{"formula": "missing O atom with S added, near the boundary of amorphous Al₂O₃ on amorphous In₃GaZn₂O₈", "case": "0.4 Å deep in a-In₃GaZn₂O₈, measured from interface 1", "xc": "HISS", "remark": "one site in one model; a lower structure may be missing; the passivant doesn't stay bonded at the defect; includes a wider rearrangement of the stack; an unsure charge correction; not checked against measurements", "dissociation energy for release of a free S atom, E_F = E_VBM of a-In₃GaZn₂O₈ [eV]": 7.36, "energy gain on capture of a free S atom (positive if bound), Fermi level at the centre of the a-In₃GaZn₂O₈ gap [eV]": 4.17}
{"formula": "near-interfacial V_O defect with one S atom added, a-SiO₂ on a-InGaZnO₄, model #2", "case": "0.5 Å deep in a-InGaZnO₄, measured from interface 1", "xc": "r2SCAN", "remark": "one site in one model; includes a wider rearrangement of the stack; a lower structure may be missing; not checked against measurements", "energy released on binding a free S atom, with the defect in charge state +2 both before and after [eV]": 2.62, "dissociation energy for release of a free S atom, E_F = E_VBM of a-InGaZnO₄ [eV]": 2.62, "energy gain on capture of a free S atom (positive if bound), Fermi level at the centre of the a-InGaZnO₄ gap [eV]": 3.17, "energy gain on capture of a free S atom (positive if bound), Fermi level at the a-InGaZnO₄ conduction band minimum [eV]": 4.68}
{"formula": "missing O atom with S added, near the boundary of amorphous Al₂O₃ on amorphous InGaZnO₄", "case": "1.5 Å deep in a-InGaZnO₄, measured from interface 1", "xc": "r2SCAN", "remark": "one site in one model; the carrier is trapped on other atoms nearby; not checked against measurements", "energy released on binding a free S atom, with the defect in charge state +1 both before and after [eV]": 3.23, "energy released on binding a free S atom, with the defect in charge state 0 both before and after [eV]": 4.53}